Calculated properties

Within PBE+U, Tl5CoF8 (R-3m, #166) is found to have a lattice constant a of 7.689 Å and a lattice constant c of 18.51 Å.
Within PBE+D3(BJ), SbI3Cl8 (P-1, #2) (remark: doubtful) is found to have a mean electron effective mass of 2.72 electron masses.
lonsdaleite-type Sn was studied in PET-OMat-S (machine-learned potential), where its shear modulus (Hill average) equals 20.99 GPa, its Young's modulus (Hill average) equals 52.95 GPa, its elastic constant C11 equals 67.71 GPa, its elastic constant C12 equals 27.91 GPa, its elastic constant C13 equals 16.49 GPa and its elastic constant C33 equals 75.68 GPa. When Sn (I41/amd) is measured, the shear modulus is 21 GPa and the Young's modulus is 55 GPa (298 K).
Within SevenNet-l3i5 (machine-learned potential), Sc2CuO4 (R3m, #160) (remark: doubtful: it relaxed to a cell whose proportions differ from the given one's by over 8%) is found to have a volume of 12.5 Å³ per atom.
Ge5SiC2 (R3m) (+1% biaxial strain in the (0001) plane) was studied in DFT-PBEsol, where its volume equals 16.9 Å³ per atom.
In4TeSe2S (P3m1) (-2.4% uniaxial strain along [1-100]) was studied in PBE+D3(BJ), where its volume equals 29.5 Å³ per atom.
GeSc2Se2Te2 (Imm2, #44) (+0.5% uniaxial strain along [010]) was studied in DFT-PBEsol, where its lattice constant a equals 5.592 Å, its lattice constant b equals 5.718 Å, its lattice constant c equals 11.12 Å, its density equals 5.377 g/cm³, its mean distance to the nearest neighbour equals 2.696 Å and its shortest distance from Sc to its first shell of neighbours equals 2.605 Å.
GeSi6C7 (R3m, #160) was studied in DFT-PBEsol, where its formation energy equals -0.17 eV per atom.
beta-CrAsO4 was studied in PBE+U, where its formation energy equals -1.95 eV per atom. Measurements on CrAsO4 (phase not stated) find a formation enthalpy of -1062.1 kJ/mol, or -1.8347 eV/atom (298.15 K).
Within MACE-MPA-0 (machine-learned potential), MgCd2MnS4 (Pm, #6) is found to have a formation energy of -0.82 eV per atom.
Within DFT-PBEsol, ordered Hf0.5Ti0.5Ge (Cmmm, #65) (+2.25% biaxial strain in the (100) plane, other dimensions held) is found to have a mean distance to the nearest neighbour of 2.664 Å, a shortest distance from Hf to its first shell of neighbours of 2.757 Å and a longest distance from Hf to its first shell of neighbours of 3.150 Å.
Within revPBE+D3(BJ), hcp Tl is found to have a lowest optical phonon at the zone centre (negative if imaginary) of 37.29 cm⁻¹.